Within Stillinger-Weber (force field), Hg2Zn2Se2STe (#6) is found to have a polycrystalline shear wave velocity of 1.916 km/s and an elastic Debye temperature θD of 216.1 K.

Within GFN1-xTB (tight binding), SnSi5C6 (#25) (remark: without LO-TO splitting) is found to have a highest Γ-point phonon frequency of 873 1/cm.